The etch step (*O)SiF3 + CF2(g) → SiF3-CF2-*O (CF2 inserting into the Si-O back bond; once the site has reacted with 2 HF) on a-SiO₂ with F at an areal density of 4.1 × 10¹⁴ cm⁻² (before the step the site Si has bonds of 1.56, 1.57 and 1.57 (to F) and 1.60 Å (to O), of which the 1.60 Å one breaks, 1.45 nm² slab cell) was studied in r²SCAN+rVV10 (remark: one patch of a glass that a learned potential made; one site of one small amorphous model; the surface is metastable, as it has a lower form), where its shift in the cell's outward dipole moment in the adsorbed-product state, referenced to the surface before the step equals 0.03 e Å. the reaction CpH* → cyclo[CCH2CHCHCH]* + H* on Hf/N-terminated HfN(100) was studied in r²SCAN+rVV10//rev-vdW-DF2 (remark: not checked against measurements), where its ΔE_rxn (species adsorbed separately) equals 0.51 eV. A zinc atom occupying a magnesium lattice site in Mg1 O1 (charge +1, spin 1/2, about D2h symmetry, nucleus: O with 6 Mg at 2.09 to 2.12 Å, 3.01 Å from the atom with the most spin, mean of 4 alike) was studied in r²SCAN on HSE06 geometries (remark: in a test radical the isotropic part was over 25% off the all-electron value), where its isotropic ¹⁷O HFCC equals -1.68 MHz and its A_dip(¹⁷O) (A∥ = A_iso + 2A_dip) equals -2.50 MHz. An O atom (neighbours Ga at 1.97 Å (which has 5 O), In at 2.17 Å (5 O), In at 2.32 Å (5 O), In at 2.33 Å (5 O)) in amorphous In-Ga-Zn-O (In:Ga:Zn = 2:2:1) (defect-free, melt-quenched sample 6, broadened by 1 eV, energy scale aligned to the experimental peak of ZnO) was studied in LAK with a full core hole on r²SCAN geometries (remark: such values missed their lab check; a learned potential made the glass), where its rising-edge energy at 0.25 Mb in the O K-edge absorption spectrum equals 531.56 eV, its centroid energy of the O K-edge absorption spectrum between 528 and 548 eV equals 538.16 eV, its O K-edge XAS peak position (1st of 3 peaks) equals 532.8 eV, its O K-edge absorption peak energy (2nd of 3 peaks) equals 535.0 eV and its energy of the 3rd of 3 absorption maxima at the oxygen K edge equals 537.6 eV. An O atom (bonded to 1 In and 2 Ga; 2.35 Å from the defect) at interstitial H (charge -1; as a hydroxyl; nearest metals In at 2.4 Å, Ga at 2.5 Å, Ga at 2.7 Å, In at 2.8 Å and In at 2.8 Å) in amorphous In-Ga-Zn-O (In:Ga:Zn = 1:4:1) was studied in HSE06 on r²SCAN geometries (remark: such values missed their lab check; a learned potential made the glass; metals trap two of the electrons, and in HSE06 such forms are almost never as stable as charge +1; includes a lasting rearrangement of the glass), where its nuclear quadrupole coupling constant C_Q of ¹⁷O equals 5.05 MHz. the gas-phase dissociation YCl2(OSiMe3) → YCl2 + OSiMe3 was studied in PBE0-D3(BJ)//ωB97X-D3(BJ) (remark: not checked against measurements), where its BDE at 0 K equals 5.63 eV. A vacancy on the germanium sublattice in α-quartz GeO₂ (total magnetic moment 1 μB for q = -1 and 0 μB for q = -2, metastable configuration at q = -1) was studied in HISS (remark: one charge is never the lowest (negative U); one vibration describes it poorly; such values missed their lab check), where its electron–phonon coupling strength (Huang–Rhys factor) in charge state -1, from the geometry of charge state -2 equals 98, its 1D effective phonon energy ħΩ, charge -1, -1/-2 CCD equals 22 meV, its electron–phonon coupling strength (Huang–Rhys factor) in charge state -2, from the geometry of charge state -1 equals 35, its 1D effective phonon energy ħΩ, charge -2, -1/-2 CCD equals 49 meV and its full width at half maximum of the emission band at 0 K for electron capture at charge -1 equals 0.42 eV. the reaction CH3NC* → CH3N* + C* on Sc/Si-terminated ScSi(010) (axes c < a < b) was studied in RPBE//rev-vdW-DF2 (remark: not checked against measurements), where its ΔE_rxn (species adsorbed separately) equals 0.86 eV.